Formula; Space group; Case; Functional; Result
Mg2Zr3O8; P63mc, no. 186; tantalum atom occupying a zirconium lattice site (TaZr), 1 of 6 replaced; PBE; substitution energy 2.70 eV
ordered BiSeI0.75Br0.25; Pm, no. 6; -; MS2; effective mass of electrons 0.33 m_e
A15 V3Si; Pm-3n; -; optB88-vdW; D(E) averaged from about 0.4 eV below to about 0.4 eV above E_F 1.278 states/eV per atom
RuCo5; C2/m, no. 12; -; PBEsol; volume 10.9 Å^3/atom